Calculated properties

rev-vdW-DF2 predicts that Mo((CH3)3CN)2(N(CH3)2)2 adsorbed on Mo(110) precovered with 2.3 (CH3)3CN per nm² (1.75 nm² cell) has a shortest bond from adsorbate H to surface Mo of 2.15 Å.